Computed values

[r2SCAN+SOC] Cr-Ir compound CrIr3 (Pm-3m), (111)-oriented surface, d_slab = 6.5 Å: theoretical bandgap = 0.0 eV
[HSE06 hybrid DFT] Ti2MnRh2AuAlGa (I212121): theoretical bandgap = 0.0 eV
[r2SCAN meta-GGA] hafnium titanium nickel silicide (HfTiNi2Si2) (Cm): theoretical bandgap = 0.8 eV
[HSEsol+SOC] Sc2HfCu (P4/mmm), (110) surface, 6.7 Å film: theoretical bandgap = 0.0 eV
[MS0] AuAg4Al (Cmmm), (010) surface, 18.8 Å film: theoretical bandgap = 0.0 eV
[DFT (PBEsol)] Nb-W compound NbW, film with its surfaces parallel to the (111) planes, thickness: approx. 7 Å: theoretical bandgap = 0.0 eV
[HSE06 hybrid DFT] yttrium iridium silicide (Y2IrSi2) (P4/mbm), (100)-oriented surface, d_slab = 9.7 Å: theoretical bandgap = 0.0 eV
[HISS+SOC] Ti-Ru-Al compound Ti2RuAl3 (P63/mmc), (10-10)-oriented surface, d_slab = 13.2 Å: theoretical bandgap = 0.0 eV
[HSE06 hybrid DFT] Sc4BBrCl4(010) slab (C2/m), d_slab = 3.6 Å: theoretical bandgap = 0.9 eV
[HISS] Co3Ga4 (C2/m): theoretical bandgap = 0.0 eV
[HSE06 hybrid DFT] Sr3Al2Ge2, (010) film, about 7 Å thick, with Sn for the outermost Al: theoretical bandgap = 0.0 eV
[HSE06 hybrid DFT] PbCdOCl2(001) slab (P21/c), d_slab = 8.9 Å: theoretical bandgap = 3.7 eV